{"formula": "regular-density glassy SiO2 (structure created by bond switching)", "case": "one HF molecule", "xc": "transition-state theory on r2SCAN+rVV10", "remark": "not checked against measurements; the glass is a bond-switching model; may hold only below about 10^3 Pa; uncertain by an order of magnitude or more; a real film may be far more permeable", "dilute-gas permeability at 25 °C (log10 of the value in mol/(m s Pa), median of 5 cells)": -14.4}
{"formula": "amorphous As2Se3", "case": "one NH3 molecule", "xc": "transition-state theory on r2SCAN on r2SCAN+rVV10 geometries", "remark": "not checked against measurements; a learned potential made the glass; may hold only below about 10^4 Pa; uncertain by an order of magnitude or more; a real film may be far more permeable; in some cells one of the path's saddles is unconfirmed, so the barrier may be too low, or a lower path may be missing", "dilute-gas permeability at 25 °C (log10 of the value in mol/(m s Pa), median of 5 cells)": -27.0}
{"formula": "amorphous Nb2O5", "case": "one Kr atom", "xc": "transition-state theory on r2SCAN+rVV10", "remark": "not checked against measurements; a learned potential made the glass; uncertain by an order of magnitude or more; a real film may be far more permeable; in some cells one of the path's saddles is unconfirmed, so the barrier may be too low, or the gas only turns or shifts at the saddle", "dilute-gas permeability at 25 °C (log10 of the value in mol/(m s Pa), median of 5 cells)": -61.3, "dilute-gas permeability at 200 °C (log10 of the value in mol/(m s Pa), median of 5 cells)": -44.0, "dilute-gas permeability at 400 °C (log10 of the value in mol/(m s Pa), median of 5 cells)": -35.2}
{"formula": "MgAl2O4 (amorphous)", "case": "one Ar atom, at one cell's bottleneck, in a ring of 4 Al, 1 Mg and 5 O atoms, centred 1.29 Å from the nearest atom of the undisturbed glass, closest contact Ar to Al 2.23 Å", "xc": "transition-state theory on r2SCAN+rVV10", "remark": "not checked against measurements; a learned potential made the glass; bonds of the glass change; a lower path may be missing; uncertain by an order of magnitude or more; a real film may be far more permeable", "log_10 of the 25 °C dilute-gas permeability through that cell, expressed in mol s⁻¹ m⁻¹ Pa⁻¹": -105.5, "log_10 of the 200 °C dilute-gas permeability through that cell, expressed in mol s⁻¹ m⁻¹ Pa⁻¹": -71.8, "log_10 of the 400 °C dilute-gas permeability through that cell, expressed in mol s⁻¹ m⁻¹ Pa⁻¹": -54.7}
{"formula": "amorphous Na2Si2O5", "case": "one N2 molecule, at one cell's bottleneck, in a ring of 2 Na, 3 Si and 5 O atoms, centred 1.27 Å from the nearest atom of the undisturbed glass, closest contact N to Na 2.46 Å", "xc": "transition-state theory on r2SCAN+rVV10", "remark": "not checked against measurements; a learned potential made the glass; bonds of the glass change; a lower path may be missing; uncertain by an order of magnitude or more; a real film may be far more permeable", "log_10 of the 25 °C dilute-gas permeability through that cell, expressed in mol s⁻¹ m⁻¹ Pa⁻¹": -40.4, "log_10 of the 200 °C dilute-gas permeability through that cell, expressed in mol s⁻¹ m⁻¹ Pa⁻¹": -31.0, "log_10 of the 400 °C dilute-gas permeability through that cell, expressed in mol s⁻¹ m⁻¹ Pa⁻¹": -26.1}
{"formula": "Hf2Si2O5N2 (amorphous)", "case": "one H2O molecule", "xc": "transition-state theory on PBE0-D3(BJ) on r2SCAN+rVV10 geometries", "remark": "not checked against measurements; a learned potential made the glass; may hold only below about 10^-5 Pa; for the intact gas, which may also react with the glass; may be too low, as a cell with no path isn't counted; uncertain by an order of magnitude or more; a real film may be far more permeable; in some cells the gas reacts beyond the saddle, or a lower path may be missing", "dilute-gas permeability at 25 °C (log10 of the value in mol/(m s Pa), median of 4 cells)": -49.8}
{"formula": "amorphous GeS2", "case": "one Kr atom, at one cell's bottleneck, in a ring of 12 Ge and 12 S atoms, centred 2.74 Å from the nearest atom of the undisturbed glass, closest contact Kr to S 3.21 Å", "xc": "transition-state theory on r2SCAN+rVV10", "remark": "not checked against measurements; a learned potential made the glass; uncertain by an order of magnitude or more; a real film may be far more permeable", "log_10 of the 25 °C dilute-gas permeability through that cell, expressed in mol s⁻¹ m⁻¹ Pa⁻¹": -19.7, "log_10 of the 200 °C dilute-gas permeability through that cell, expressed in mol s⁻¹ m⁻¹ Pa⁻¹": -17.5, "log_10 of the 400 °C dilute-gas permeability through that cell, expressed in mol s⁻¹ m⁻¹ Pa⁻¹": -16.4}
{"formula": "LaAlO3 (amorphous)", "case": "one H2 molecule", "xc": "transition-state theory on r2SCAN+rVV10", "remark": "not checked against measurements; a learned potential made the glass; for the intact gas, which may also react with the glass; uncertain by an order of magnitude or more; a real film may be far more permeable; in some cells the gas reacts beyond the saddle, or a lower path may be missing", "dilute-gas permeability at 25 °C (log10 of the value in mol/(m s Pa), median of 5 cells)": -38.3, "dilute-gas permeability at 200 °C (log10 of the value in mol/(m s Pa), median of 5 cells)": -29.2, "dilute-gas permeability at 400 °C (log10 of the value in mol/(m s Pa), median of 5 cells)": -24.7}